Computed values

| Crystal | Symmetry | Method | Result |
|---|---|---|---|
| Sc6PN2S3 | C2/m | r2SCAN | mean Bader effective charge QB of Sc 1.70 e; mean Bader effective charge QB of P -1.82 e; mean Bader effective charge QB of N -2.01 e; mean Bader effective charge QB of S -1.46 e |
| monoclinic InZn3Ir2Ca2 | Cm | r2SCAN | mean Bader effective charge QB of Ca 1.39 e; mean Bader effective charge QB of Ir -1.51 e; mean Bader effective charge QB of Zn 0.04 e; mean Bader effective charge QB of In 0.12 e |
| orthorhombic Ga2RuLa5 | Pbam | r2SCAN | mean Bader effective charge QB of La 1.07 e; mean Bader effective charge QB of Ru -1.95 e; mean Bader effective charge QB of Ga -1.69 e |
| orthorhombic RhTi2 | Cmcm | r2SCAN | mean Bader effective charge QB of Ti 0.90 e; mean Bader effective charge QB of Rh -1.79 e |
| monoclinic PdCuTe2 | C2/m | r2SCAN | mean Bader effective charge QB of Cu 0.27 e; mean Bader effective charge QB of Pd -0.15 e; mean Bader effective charge QB of Te -0.06 e |
| orthorhombic Sn2Pt3Ni3 | Pmmm | r2SCAN | mean Bader effective charge QB of Ni 0.08 e; mean Bader effective charge QB of Pt -0.72 e; mean Bader effective charge QB of Sn 0.96 e |
| C22H34I6N2Pd2 | P-1 | r²SCAN+rVV10 | mean Bader effective charge QB of N -1.33 e; mean Bader effective charge QB of H 0.04 e; mean Bader effective charge QB of Pd 0.15 e; mean Bader effective charge QB of C 0.12 e; mean Bader effective charge QB of I -0.29 e |
| Ni6GaSb | P4/mmm | r2SCAN | mean Bader effective charge QB of Ni -0.14 e; mean Bader effective charge QB of Ga 0.45 e; mean Bader effective charge QB of Sb 0.38 e |
| monoclinic Sn2SrF6 | C2/c | r2SCAN | mean Bader effective charge QB of Sr 1.75 e; mean Bader effective charge QB of Sn 1.55 e; mean Bader effective charge QB of F -0.81 e |
| cubic Fe22TiB6 | Fm-3m | r2SCAN | mean Bader effective charge QB of Ti 1.35 e; mean Bader effective charge QB of Fe 0.20 e; mean Bader effective charge QB of B -0.94 e |
| orthorhombic In6AgMg5 | Immm | r2SCAN | mean Bader effective charge QB of Mg 1.45 e; mean Bader effective charge QB of Ag -0.65 e; mean Bader effective charge QB of In -1.10 e |
| Mo2CoPt | Pmm2 | r2SCAN | mean Bader effective charge QB of Mo 0.62 e; mean Bader effective charge QB of Co -0.19 e; mean Bader effective charge QB of Pt -1.05 e |
| tetragonal Sn4Pd3RhSr2 | P-4m2 | r2SCAN | mean Bader effective charge QB of Sr 1.43 e; mean Bader effective charge QB of Rh -0.80 e; mean Bader effective charge QB of Pd -0.91 e; mean Bader effective charge QB of Sn 0.17 e |
| rhombohedral Ga3Ni4Zr | R-3m | r2SCAN | mean Bader effective charge QB of Zr 1.64 e; mean Bader effective charge QB of Ni -0.56 e; mean Bader effective charge QB of Ga 0.20 e |
| triclinic AmSi2O2N2 | P1 | r2SCAN | mean Bader effective charge QB of Am 1.58 e; mean Bader effective charge QB of Si 3.23 e; mean Bader effective charge QB of O -1.60 e; mean Bader effective charge QB of N -2.42 e |
| tetragonal GaRh4Fe3 | P4/mmm | r2SCAN | mean Bader effective charge QB of Fe 0.69 e; mean Bader effective charge QB of Rh -0.66 e; mean Bader effective charge QB of Ga 0.55 e |